DFT results

P-4m2 InGaP2(001) [zincblende (100)] on P4/nmm BiOI(001) was studied in r²SCAN+rVV10, where its work of separation equals 0.338 J/m2, its minimum distance across the interface d_min equals 3.38 angstrom and its dipole-induced potential shift at the interface equals 0.412 eV.
P4/mbm YB4(110) on Cmcm Ta3N5(001) was studied in r²SCAN+rVV10 (remark: this method failed a lab check: work of separation), where its work of separation equals 3.46 J/m2.
Within r²SCAN+rVV10, orthorhombic Y3Ge4(001) deposited on monoclinic Nb2O5(100) (remark: this method failed a lab check: work of separation) is found to have a work of separation of 1.76 J/m2.
Within r²SCAN+rVV10, cubic YH2(111) deposited on hexagonal Pd2Si(0001) is found to have a work of separation of 2.60 J/m2, a minimum distance across the interface d_min of 1.79 angstrom and a ΔΦ (YH2 relative to Pd2Si) of -1.68 eV.
cubic Al(110) deposited on orthorhombic BaB2Se6(001) was studied in r²SCAN+rVV10 (remark: this method failed a lab check: work of separation), where its work of separation equals 0.694 J/m2.
Within r²SCAN+rVV10, cubic Pd13Te3(100) deposited on W(100) [Im-3m], coincidence cell 2 is found to have a work of separation of 5.15 J/m2, a minimum distance across the interface d_min of 2.65 angstrom and a ΔΦ (Pd13Te3 relative to W) of 0.244 eV.
Cmcm Pd3S(110) on Fm-3m TaN(100) was studied in r²SCAN+rVV10, where its work of separation equals 2.52 J/m2, its minimum distance across the interface d_min equals 2.35 angstrom and its ΔΦ (Pd3S relative to TaN) equals 1.90 eV.
cubic K2Te(111) deposited on trigonal SiO2(01-11) was studied in r²SCAN+rVV10, where its work of separation equals 0.0979 J/m2 and its dipole-induced potential shift at the interface equals -0.415 eV.
Within r²SCAN+rVV10, cubic TiN(100) deposited on cubic CdTe(100) (remark: this method failed a lab check: work of separation) is found to have a work of separation of 0.535 J/m2.
Within r²SCAN+rVV10, hexagonal NiAs(10-10) deposited on orthorhombic Cu2GeTe3(010), coincidence cell 2 is found to have a work of separation of 0.678 J/m2, a minimum distance across the interface d_min of 2.39 angstrom and a ΔΦ (NiAs relative to Cu2GeTe3) of 0.425 eV.
Within r²SCAN+rVV10, cubic CsPbBr3(110) deposited on hexagonal Ba4Ta2O9(10-10) is found to have a work of separation of 0.735 J/m2, a minimum distance across the interface d_min of 2.32 angstrom and a dipole-induced potential shift at the interface of 1.76 eV.
Within r²SCAN+rVV10, I-42d ZnSiAs2(110) on P-4m2 AlInP2(100) [zincblende (110)], fit 2 is found to have a work of separation of 1.94 J/m2, a minimum distance across the interface d_min of 2.29 angstrom and a dipole-induced potential shift at the interface of 0.0757 eV.
Fm-3m Au(100) on I4mm Pb2ZrTiO6(110) [perovskite (100)] was studied in r²SCAN+rVV10 (remark: this method failed a lab check: work of separation), where its work of separation equals 1.05 J/m2.
Within r²SCAN+rVV10, F-43m YNiBi(100) on P42/mnm SnO2(110), fit 2 is found to have a work of separation of 1.97 J/m2, a minimum distance across the interface d_min of 2.17 angstrom and a dipole-induced potential shift at the interface of -2.01 eV.
Pnnm PtGe2(110) on Pmc21 AlInN2(100) [wurtzite (11-20)] was studied in r²SCAN+rVV10 (remark: this method failed a lab check: work of separation), where its work of separation equals 2.05 J/m2.
Within r²SCAN+rVV10, hexagonal BeO(10-10) deposited on cubic SrO(100) is found to have a work of separation of 0.801 J/m2, a minimum distance across the interface d_min of 1.64 angstrom and a dipole-induced potential shift at the interface of 2.29 eV.
orthorhombic SrHfO3(010) deposited on cubic CoAl2O4(100) was studied in r²SCAN+rVV10, where its work of separation equals 2.46 J/m2, its minimum distance across the interface d_min equals 1.80 angstrom and its dipole-induced potential shift at the interface equals -2.02 eV.
cubic LaAlO3(110) deposited on monoclinic Bi2In4S9(001), coincidence cell 2 was studied in r²SCAN+rVV10, where its work of separation equals 1.29 J/m2, its minimum distance across the interface d_min equals 2.15 angstrom and its dipole-induced potential shift at the interface equals -1.15 eV.
Pm-3n Nb3Sn(111) on R-3m RbLuO2(10-14), fit 2 was studied in r²SCAN+rVV10 (remark: this method failed a lab check: work of separation), where its work of separation equals 1.41 J/m2.
Within r²SCAN+rVV10, cubic Na(110) deposited on tetragonal TaRu(110), coincidence cell 4 is found to have a work of separation of 1.44 J/m2, a minimum distance across the interface d_min of 2.88 angstrom and a ΔΦ (Na relative to TaRu) of -1.83 eV.
hexagonal Ti2AlN(0001) deposited on cubic TbZn(111) was studied in r²SCAN+rVV10, where its work of separation equals 3.49 J/m2, its minimum distance across the interface d_min equals 2.69 angstrom and its ΔΦ (Ti2AlN relative to TbZn) equals 1.08 eV.
Pd(001) on In2O3(01−12) (corundum structure) was studied in r²SCAN+rVV10 (remark: this method failed a lab check: a work of adhesion's change between two substrates), where its work of separation equals 1.87 J/m2, its work of adhesion (lesser of the work of separation and twice the metal surface energy) equals 1.87 J/m2 and its θ_c equals 96.2 deg.
tetragonal PaAs2(001) deposited on cubic Fe3Al(100) was studied in r²SCAN+rVV10, where its work of separation equals 3.50 J/m2, its minimum distance across the interface d_min equals 2.44 angstrom and its ΔΦ (PaAs2 relative to Fe3Al) equals 0.592 eV.
TiSi2(111) [Fddd] deposited on monoclinic Bi2Se3O10(110) was studied in r²SCAN+rVV10 (remark: this method failed a lab check: work of separation), where its work of separation equals 1.15 J/m2.
Within r²SCAN+rVV10, cubic CdSe(110) deposited on cubic PbTe(100) is found to have a work of separation of 0.313 J/m2, a minimum distance across the interface d_min of 2.94 angstrom and a dipole-induced potential shift at the interface of 0.519 eV.
Within r²SCAN+rVV10, P6/mmm LaGa2(0001) on Fd-3m LuIr2(100) is found to have a work of separation of 3.06 J/m2, a minimum distance across the interface d_min of 2.42 angstrom and a ΔΦ (LaGa2 relative to LuIr2) of -0.623 eV.
Within r²SCAN+rVV10, monoclinic Sr2B2O5(001) deposited on tetragonal MgF2(100) is found to have a work of separation of 0.816 J/m2, a minimum distance across the interface d_min of 2.00 angstrom and a dipole-induced potential shift at the interface of -1.88 eV.
hexagonal Mg(0001) deposited on W(110) [Im-3m] was studied in r²SCAN+rVV10, where its work of separation equals 2.71 J/m2, its minimum distance across the interface d_min equals 2.73 angstrom and its ΔΦ (Mg relative to W) equals -1.14 eV.
4H SiC(10-10) deposited on orthorhombic AlGaN2(010) [wurtzite (10-10)] was studied in r²SCAN+rVV10, where its work of separation equals 2.58 J/m2, its minimum distance across the interface d_min equals 1.59 angstrom and its dipole-induced potential shift at the interface equals 0.701 eV.
Within r²SCAN+rVV10, RuAl(110) on a Hf-terminated SrHfO3(101) (orthorhombic perovskite structure) substrate (remark: this method failed a lab check: a work of adhesion's change between two substrates) is found to have a work of separation of 1.68 J/m2, a work of adhesion (lesser of the work of separation and twice the metal surface energy) of 1.68 J/m2 and a θ_c of 112 deg.
Within r²SCAN+rVV10, R3m GeTe(11-20) on Pm-3m BaZrO3(110), fit 2 is found to have a work of separation of 0.611 J/m2, a minimum distance across the interface d_min of 1.92 angstrom and a dipole-induced potential shift at the interface of 1.47 eV.
trigonal CaZn2P2(10-11) deposited on cubic SrTiO3(100) was studied in r²SCAN+rVV10, where its work of separation equals 1.19 J/m2, its minimum distance across the interface d_min equals 2.35 angstrom and its dipole-induced potential shift at the interface equals 0.223 eV.